Calculated properties

With r2SCAN meta-GGA, we obtain for a neutral Ti monovacancy (V_Ti) (site 1 of 3) in monoclinic Ti₃MoSi₄ (space group Pm) (32 atoms/cell) an average outward displacement of the defect's nearest neighbors of -0.118 Å and a largest displacement of a host atom of 0.165 Å.